Calculated properties

According to SevenNet-l3i5 (machine-learned potential), Hf2Ni3Cu4 (space group C2/m) has a formation enthalpy of -0.3 eV/atom. At the BEEF-vdW level, Mg6InBi5 (space group P-1) (remark: doubtful: it includes the strain energy of another functional's geometry) shows a formation enthalpy of -0.1 eV/atom. At the rVV10 level, SbSe₂ (space group R-3m) shows a formation enthalpy of -0.1 eV/atom. According to LDA, Ta₂WMo₂ (space group Fmm2) (remark: doubtful: it includes the strain energy of another functional's geometry) has a formation enthalpy of -0.1 eV/atom. At the TPSS level, Ta₂NbVW₂Mo₂ (space group Cmcm) (remark: doubtful: it includes the strain energy of another functional's geometry) shows a formation enthalpy of -0.1 eV/atom. According to LDA, Y₃Ag₂PdSi₂Ge (space group Amm2) (remark: doubtful: it includes the strain energy of another functional's geometry) has a formation enthalpy of -0.8 eV/atom. According to LDA, Hg2Mg4SSe5 (space group Cm) (remark: doubtful: it includes the strain energy of another functional's geometry) has a formation enthalpy of -0.9 eV/atom. According to r²SCAN, YSc₅Ni₂Zn₄ (space group C2/m) has a formation enthalpy of -0.4 eV/atom.